Computed values

Ga3N2As in P3m1, neutral V_{As} (site 1 of 2), 36-atom supercell, referenced to the pure elements by GAM (remark: doubtful: it includes the strain energy of another functional's geometry) -> formation energy -3.35 eV
Y3IrPdAgIn3 in P3, neutral Ir interstitial, 27-atom cell, from the pure elements by r²SCAN+D3(BJ) -> formation energy 1.48 eV